First-principles data

With r2SCAN, we obtain for a neutral Sn-on-Ti antisite defect (11-fold site) in Ti6GaSn2 (space group P31m) (27 atoms per supercell, pure elements as reference) an energy of formation of 1.79 eV. Calculations on a neutral Ta-on-Cu antisite (next to 3 Cu, 8 Ni and 1 Ta) in TaNi6Cu5 (space group P2/m) (24-atom cell, from the pure elements) with PET-OMat-S (machine-learned potential) yield an energy of formation of -0.61 eV. With HSE06, we obtain for the neutral O interstitial in Zr5Cu3 (space group P4/mmm) (32-atom simulation cell, Zr-rich chemical potentials) (remark: doubtful: it includes the strain energy of another functional's geometry) an energy of formation of -4.40 eV. Calculations on a neutral O vacancy (next to 3 Ti) in TiNbO4 (space group Pmma) (24 atoms per supercell, pure elements as reference) with MACE-MPA-0 (machine-learned potential) yield an energy of formation of 5.64 eV. With PBEsol, we obtain for a neutral vanadium-on-Cr antisite defect in Ti2V2CrC5 (space group R3m) (40 atoms per supercell, pure elements as reference) an energy of formation of -1.29 eV. With MACE-MPA-0 (machine-learned potential), we obtain for a neutral N vacancy (next to 4 Sc and 2 Ti) in Sc5Ti3N8 (space group R-3m) (32 atoms per supercell, pure elements as reference) an energy of formation of 3.92 eV. Calculations on a neutral S vacancy in UAsS (space group I4/mmm) (30 atoms per supercell, pure elements as reference) with MACE-MPA-0 (machine-learned potential) yield an energy of formation of 3.94 eV. Calculations on a neutral Nb-on-Si antisite defect (site 1 of 3) in Ta2NbSi3C6 (space group P3m1) (36 atoms per supercell, pure elements as reference) with PBEsol yield an energy of formation of 1.12 eV.